Calculated properties

When Y3Co2Zn4 (P-6) is calculated with HSE06, the mean density of states in a window of roughly ±0.2 eV centred on EF is 0.571 states/eV per atom.
When UNi2Si2 (P4/nmm) is calculated with PBEsol (remark: not the ground state), the mean density of states in a window of roughly ±0.2 eV centred on EF is 1.781 states/eV per atom, the spin polarisation in the vicinity of the Fermi level is 72.26 % and the maximum local spin moment is 1.397 μ_B.